Simulation summary

praseodymium iron aluminum silicide Pr<sub>2</sub>FeAl<sub>4</sub>Si<sub>2</sub> (I4/mmm, tetragonal) by r2SCAN (remark: 4f moments left out) -> magnetization M 0.0 μB per atom
SrMgP<sub>2</sub>O<sub>7</sub> (P-1, triclinic) by r2SCAN+rVV10 -> magnetization M 0.0 μB per atom
Ti2BCl2 (R-3m) by r2SCAN -> magnetization M 0.0 μB per atom
Sr<sub>3</sub>BN<sub>3</sub> (P6<sub>3</sub>/m, hexagonal) by r2SCAN -> magnetization M 0.0 μB per atom
NiGe2Te2Se2 (R-3m) by r2SCAN -> magnetization M 0.0 μB per atom
CsNa2BaH5 (C2) by r2SCAN -> magnetization M 0.0 μB per atom
cesium niobium oxide CsNbO<sub>3</sub> (I4/mmm, tetragonal) by r2SCAN+rVV10 -> magnetization M 0.0 μB per atom
silver bismuth iodide AgBiI<sub>4</sub> (P2/m, monoclinic) by r2SCAN+rVV10 -> magnetization M 0.0 μB per atom
Eu<sub>2</sub>BrClF<sub>2</sub> (P4mm, tetragonal) by r2SCAN (remark: the magnetic order is undecided) -> magnetization M 2.3 μB per atom
Lu2YPt (Pnma) by r2SCAN -> magnetization M 0.1 μB per atom
CaNi4Cd2 (P42/mnm) by r2SCAN (remark: the magnetic order is undecided) -> magnetization M 0.0 μB per atom
rubidium barium hydride Rb<sub>3</sub>BaH<sub>5</sub> (P-3m1, trigonal) by r2SCAN -> magnetization M 0.0 μB per atom